Simulation summary

According to ωB97M-V/C-PCM//B3LYP-D4, HF2⁻-induced Si–C bond scission in SiF3–CH3 (low-k OSG cluster model) in aqueous solution (no further explicit waters, etchant at 1 mol/L, associative path) (remark: this method missed its lab check; with so few waters the separated reactants lie too high, so the etchant seems too reactive) has a ΔG(separated reactants → reactant complex) at 25 °C of 29.0 kJ mol⁻¹, a Gibbs free energy change for forming the intermediate adduct from the separated reactants at 25 °C of -9.6 kJ mol⁻¹, a Gibbs energy of the second transition state relative to the separated reactants (Si-F forms, Si-C breaks and H transfer, 25 °C) of 107.8 kJ/mol and a free energy of the product complex with respect to the isolated reactants at 25 °C of -133.9 kJ mol⁻¹.

According to r²SCAN+rVV10, one CO molecule in borophosphosilicate glass (Si28B6P4O75, B:P:Si = 3:2:14) (at one cell's bottleneck, in a ring of 5 Si, 1 B, 1 P and 7 O atoms, centred 2.03 Å from the nearest atom of the undisturbed glass, closest contact C to O 2.41 Å, at the transition state) (remark: the glass is a bond-switching model) has a highest harmonic vibrational wavenumber of the guest in the rigid glass of 2120 cm^-1, a 2nd highest harmonic vibrational wavenumber of the guest in the rigid glass of 330 cm^-1, a 3rd highest harmonic normal-mode frequency of the gas species with the glass network fixed of 250 cm^-1, a 4th highest harmonic normal-mode frequency of the gas species with the glass network fixed of 190 cm^-1 and a 5th highest harmonic normal-mode frequency of the gas species with the glass network fixed of 160 cm^-1.

According to ωB97M-V//ωB97X-D3(BJ), gaseous GaH(OMe) (name: hydrido(methoxo)gallium) has a Ga(4p) character of the hole left by vertical ionisation of 34 %, a Ga(4s) character of the hole left by vertical ionisation of 29 %, a H(1s) character of the hole left by vertical ionisation of 16 %, an O(2p) character of the hole left by vertical ionisation of 14 %, a residual weight of the vertically ionized orbital after projecting out the occupied free-atom shells of 7 % and an rms radius of the hole orbital for vertical ionization of 1.8 angstrom.

At the r²SCAN+rVV10 level, a neutral As atom on Si's site in H-terminated Si(001)-(2×1) under +3.0% biaxial strain (2.51 nm² cell) shows an average As–host bond length in the topmost atomic layer of 2.45 angstrom, a mean distance from As in the second atomic layer to its bonded host neighbours of 2.45 angstrom, a mean length of the As atom's bonds to the host (in the third atomic layer (between the dimer rows)) of 2.50 Å, a mean length of the As atom's bonds to the host (in the third atomic layer (under a dimer row)) of 2.42 Å, a mean length of the As atom's bonds to the host (in the fourth atomic layer (between the dimer rows)) of 2.48 Å and a mean length of the As atom's bonds to the host (in the fourth atomic layer (under a dimer row)) of 2.42 Å.

At the r²SCAN level, Si-vacancy-assisted migration of Si-site As in Si (path: the lowest for long-range travel, charge 0) (remark: a rival form or path lies close; this method missed its lab check) shows a ΔVm (> 0 if the migration barrier rises under compression) of -10.4 Å^3, a minimum ∂Em/∂ε_biax over orientations, (001) plane, tensile strain positive of 46 meV/%, a strain derivative of the migration barrier for biaxial strain in the (001) plane (tensile positive), maximum over orientations of 104 meV/%, a smallest signed change in migration barrier per unit tensile strain over all orientations, uniaxial stress along [110] of -64 meV/% and a (∂Em/∂ε)_max over orientations, uniaxial stress along [110], tension positive of 111 meV/%.

At the RPBE//rev-vdW-DF2 level, the reaction 3 Rh(CH2CHCH2)(CO)2(g) + 4 SiH3N(CH3)2(g) → Rh3Si4(s) + 3 CH3CHCH2(g) + 4 HN(CH3)2(g) + 6 CO(g) + 5/2 H2(g) (remark: this method missed its lab check, putting depositions too far uphill) shows a ΔEel for the reaction of -2.31 eV, a ΔG at 200 °C with each gas at 1 bar of -7.38 eV, a ΔG at 300 °C with each gas at 1 bar of -8.45 eV and a ΔG at 400 °C with each gas at 1 bar of -9.49 eV.

According to scalar-relativistic Hartree-Fock, the selenium–bismuth neutral-atom pair in isolation (lowest electronic state found, head-on collision, by centre-of-mass energy) (remark: not checked against measurements) has an apsis of the collision at 300 eV of 0.964 angstrom, an apsis of the collision at 1000 eV of 0.713 angstrom and an apsis of the collision at 3000 eV of 0.518 angstrom.

According to ωB97X-D3(BJ), the transition state of the gas-phase ligand exchange Hf(N(CH3)2)4 + BH3 → HfH(N(CH3)2)3 + BH2N(CH3)2 (singlet path, step 2 of 2) has a Hf–N separation for the bond that undergoes scission in the reaction of 3.45 angstrom, a Mayer bond order of the reaction's scissile Hf–N bond of 0.02, a B–H separation for the bond that undergoes scission in the reaction of 1.29 angstrom, a Mayer bond order of the reaction's scissile B–H bond of 0.60, a Hf–H separation for the bond created by the reaction of 2.05 angstrom and a Hf-H MBO (bond formed on reaction) of 0.34.

According to DD-r²SCAN, Os on Ga's site in InGaZnO4 (P2/m) (with its cations ordered, net spin 2 μB at charge +1 and 3 μB at charge 0) (remark: a lower electronic state was found; such values missed their lab check) has a reorganisation energy λ for q = +1, starting at the q = 0 equilibrium geometry of 1.28 eV, a Huang–Rhys factor for lattice relaxation after the charge-state change 0 → +1, evaluated in charge state +1 of 28, an effective harmonic phonon energy of the q = +1 potential energy curve in the +1/0 configuration coordinate diagram of 41 meV, a reorganisation energy λ for q = 0, starting at the q = +1 equilibrium geometry of 1.24 eV, a Huang–Rhys factor for lattice relaxation after the charge-state change +1 → 0, evaluated in charge state 0 of 35 and an effective harmonic phonon energy of the q = 0 potential energy curve in the +1/0 configuration coordinate diagram of 31 meV.

At the r²SCAN with HSE06 band edges level, In on Ga's site in zinc-blende GaAs (F-43m) shows a sole stable charge state of 0.00 e.

According to rev-vdW-DF2, the surface reaction CHC(O)CF(O)O_ads → CHCO_ads + OCFO_ads over Cu(111) (remark: not checked against measurements) has a ΔE of reaction with adsorbates at infinite separation of -1.49 eV.

At the ωB97M-V//PBE0-D3(BJ) level, the gas-phase reaction AsH2Me → AsH2 + Me shows an enthalpy of bond dissociation at 298 K of 261.8 kJ mol⁻¹, a ΔG (298 K, 1 bar) of 218 kJ mol⁻¹, a ΔG (500 K, 1 bar) of 187 kJ mol⁻¹ and a ΔG (700 K, 1 bar) of 157 kJ mol⁻¹.

At the HSE level, interstitial Ag in monoclinic HfO2 (P21/c) (net spin 1 μB at charge 0 and 0 μB at charge -1) (remark: one charge is never the lowest (negative U); one vibration describes it poorly; such values missed their lab check) shows a Huang–Rhys factor for lattice relaxation after the charge-state change -1 → 0, evaluated in charge state 0 of 56, an effective harmonic phonon energy of the q = 0 potential energy curve in the 0/-1 configuration coordinate diagram of 22 meV, a Huang–Rhys factor for lattice relaxation after the charge-state change 0 → -1, evaluated in charge state -1 of 41 and an effective harmonic phonon energy of the q = -1 potential energy curve in the 0/-1 configuration coordinate diagram of 20 meV.

According to r²SCAN+rVV10, an I atom (bonded to Hf, and to Ti of the surface; one of 4 alike) of intact adsorbed HfI4 on bare TiN(100) surface (coverage 0.86 per nm²) has a r(I-Hf) of 2.83 angstrom, an interatomic distance of the I-Ti bond (adsorbate to substrate) of 2.98 angstrom and a vertical offset Δz from the highest non-H atom of the pre-adsorption surface of 2.9 angstrom.

At the HISS level, absorbed moisture (a single H2O, molecular or as two -OH groups) in amorphous indium-gallium-zinc oxide with a metal atom ratio of 1:2:1 (at a site beside a void where it rests at charge 0 as two hydroxyls, with O bonded to Ga at 1.88 Å, In at 2.18 Å, and O bonded to Ga at 1.90 Å, In at 2.33 Å) (remark: a learned potential made the glass; not checked against measurements, and a related check on crystals missed; one site in one model) shows a dissociation energy ΔE_diss (intact molecule → two hydroxyls) of -1.01 eV.

At the transition-state theory on r²SCAN+rVV10 level, tetrakis(dimethylamido)hafnium adsorbed on a full inhibitor layer of bis(dimethylamino)dimethylsilane (bound by SiMe2(NMe2)2 + H* → SiC4H12N* + C2H7N; 2.0 per nm²) on β-Si3N4(0001) slab carrying 6.0 OH and 6.0 NH surface groups per nm² (1.50 nm² cell, gas at 10 Pa) (remark: not checked against measurements; the slab has a lower form; with estimated vibrations) shows a common logarithm of the fraction of sites occupied by the intact molecule at equilibrium at 250 °C, disregarding reactions of -10.6.

At the harmonic transition-state theory on optB88-vdW//rev-vdW-DF2 level, the reaction acac* + CH3CH2OH* → Hacac* + CH3CH2O* on Mo(110) (Hacac: acetylacetone (enol), acac: acetylacetonate) (remark: the same calculation in rev-vdW-DF2 missed its lab check on barriers) shows a log10 of the reverse rate constant in s⁻¹ at 300 °C, per site at unit coverages of 10.0.

According to RPBE//rev-vdW-DF2, the elementary step MoF6* → MoF5* + F* on the Si termination of tetragonal MoSi2(112) at 7.3 nm⁻² H precoverage (1.24 nm² cell) (remark: the surface itself rearranges; the layer rearranges into a higher form than its reference, and a lower one may exist; the saddle is mainly another motion than the bond's breaking; the clean surface's value is doubtful) has a transition-state energy relative to that on the clean surface, both referenced to the gas phase of 0.69 eV.

According to harmonic transition-state theory on r²SCAN+rVV10//rev-vdW-DF2, dissociation of adsorbed CH3NH2 into CH3NH* and H* on Al-terminated Al3Ta(110) (remark: the same calculation in rev-vdW-DF2 missed its lab check on barriers; a lower minimum than the products' lies just after the saddle) has a log10 of the reverse rate constant in s⁻¹ at 300 °C, per site at unit coverages of 1.8.

At the harmonic transition-state theory on RPBE//rev-vdW-DF2 level, the reaction cyclo[CCHCHCHCHCH]* → cyclo[CCCHCHCHCH]* + H* on Al-terminated Al3Ti(110) shows a log10 of the rate constant of the forward reaction in s⁻¹ at 200 °C of 2.0, a log10 of the rate constant of the forward reaction in s⁻¹ at 300 °C of 3.9, a log10 of the rate constant of the forward reaction in s⁻¹ at 400 °C of 5.2 and a log10 of the reverse rate constant in s⁻¹ at 300 °C, per site at unit coverages of 9.8.

At the DFT-LDA level, Pca2₁ ZrO2 with 6.25% Ge on the cation sites ((001) film at +2% biaxial strain, one quasi-random Zr30Ge2O64 cell, single domain, axis 1 the long one and 3 along the polarization as counted from fluorite) (remark: not checked against measurements) shows a piezoelectric modulus d33,f of a laterally clamped film along the surface normal of -6.82 pm/V.

At the B2GP-PLYP-D3(BJ)//ωB97X-D3(BJ) level, dissociative electron ionisation of an isolated IrI(CO)2 molecule into IrI(CO)⁺, neutral CO and 2 outgoing electrons (remark: not checked against measurements) shows a thermochemical threshold at 0 K of 11.36 eV.

At the r²SCAN+rVV10 with PBEsol's Born charges and ε∞ level, anatase-structured TiO2 ((001) film strained 50% of the way to the lattice of CaRuO3, space group I41/amd, the ideal anatase cell's axes a ≤ b, single domain at 0 K and fixed strain) (remark: this method missed its lab check) shows an average static permittivity ⟨εs⟩ of 53.3, a static k value in the film thickness direction of 27.5, a zero-frequency relative permittivity along a of 66.1, a static relative permittivity along the b axis of 66.1 and a zero-frequency relative permittivity for E ∥ c of 27.5.

According to rev-vdW-DF2, CH2NC(CH3)NCH2 on Ni-terminated δ-Ni2Si(100), axes b < a < c (remark: this method missed its lab check) has a formation energy (gas-phase references: CH4, NH3, H2) of 4.23 eV.

At the r²SCAN level, C on O's site next to interstitial H in HfZrO4 (Pc) (polar orthorhombic phase, Hf and Zr in alternate (001) planes, charge +3, on the O site with 2 Zr at 2.04 to 2.16 Å and 1 Hf at 2.13 Å) shows a Q_Zr (Bader, single atom at r = 2.8 Å from the defect centre) of 2.64 e, a Q_O (Bader, single atom at r = 3.0 Å from the defect centre) of -1.34 e, a Q_Zr (Bader, single atom at r = 3.1 Å from the defect centre) of 2.66 e, a Q_Hf (Bader, single atom at r = 3.1 Å from the defect centre) of 2.67 e, a Q_O (Bader, single atom at r = 3.1 Å from the defect centre) of -1.30 e and a Q_Zr (Bader, single atom at r = 3.2 Å from the defect centre) of 2.68 e.

At the ωB97M-V/SMD//B3LYP-D4 level, the aqueous cleavage of the Si-Si bond of Si(SiH3)(OH)2-SiH3 (a cluster model of silicon) by NH2O⁻ (3 further explicit waters, etchant at 1 mol/L, associative path) (remark: this method missed its lab check) shows a product complex (PC) electronic energy relative to infinitely separated reactants of -183.8 kJ mol⁻¹.

According to HSE, a near-interface O vacancy in SiO2/4H-SiC(11-20) (1.7 Å into the amorphous SiO2 from interface 2, at a site bonded to 2 Si) (remark: one site in one model; a metastable level; the defect moves or rebonds away from this site; this method missed its lab check) has a (+1/0) charge transition level above the VBM of amorphous SiO2 of 3.18 eV and a thermodynamic transition level (+1/0), energy below the conduction band minimum of amorphous SiO2 of 4.29 eV.

According to B2GP-PLYP-D3(BJ)//ωB97X-D3(BJ), the gas-phase dissociation SnMe2I2 → SnMe2I + I (remark: not checked against measurements) has a bond cleavage energy at 0 K of 2.85 eV.

According to ωB97M-V/SMD//B3LYP-D4, the aqueous cleavage of the Ta-O bond of TaO(OH)2-OTaO(OH)2 (a cluster model of Ta2O5) by NH2OH (by its O) (3 further explicit waters, etchant at 1 mol/L, a path on which the metal first binds the new group) (remark: this method missed its lab check; the metal has fewer neighbors than in many solids, so may react far more easily than its film; the metal may hold too few waters; ωB97M-V's barriers on metals are below measured ones; forms with a further bridge, which can be much lower, were left out) has a gas-phase electronic contribution to ΔG‡ at 25 °C of 50.9 kJ mol⁻¹, a continuum solvation contribution to the Gibbs energy of activation at 25 °C of 6.7 kJ mol⁻¹, a zero-point component ΔE_ZPE of the Gibbs activation energy at 25 °C of -3.4 kJ mol⁻¹, a thermal enthalpy term ΔH‡_therm of the Gibbs energy of activation at 25 °C of -0.5 kJ mol⁻¹ and an entropy correction (-TΔS) to the Gibbs activation energy at 25 °C of -0.6 kJ mol⁻¹.

At the r²SCAN+rVV10 level, CF4 on chlorinated rutile TiO2(110) (2.6 terminal Cl and 2.6 bridging Cl per nm²) (coverage 0.87 per nm², intact) (remark: not checked against measurements; depends on the slab's thickness) shows a binding energy to the surface (negative if bound) of -0.49 eV.

According to transition-state theory on r²SCAN-D4//PBE0-D3(BJ), the gas-phase reaction Si2Cl6 + HF → SiFCl3 + SiHCl3 (remark: not checked against measurements; the barrier from the reactants' complex may be much higher) has a log10(k_obs/s⁻¹) under pseudo-first-order conditions, 100 Pa co-reactant, 200 °C of -13.9, a log10(k_obs/s⁻¹) under pseudo-first-order conditions, 100 Pa co-reactant, 300 °C of -10.9 and a log10(k_obs/s⁻¹) under pseudo-first-order conditions, 100 Pa co-reactant, 400 °C of -8.8.

According to harmonic transition-state theory on optB88-vdW//rev-vdW-DF2, the surface reaction CH3CC(O)CHC_ads → CH3C_ads + CCHCO_ads over Ru(0001) (remark: the same calculation in rev-vdW-DF2 missed its lab check on barriers) has a log10 of the rate constant of the forward reaction in s⁻¹ at 200 °C of 9.4, a log10 of the rate constant of the forward reaction in s⁻¹ at 300 °C of 10.0, a log10 of the rate constant of the forward reaction in s⁻¹ at 400 °C of 10.5 and a log10 of the reverse rate constant in s⁻¹ at 300 °C, per site at unit coverages of 2.3.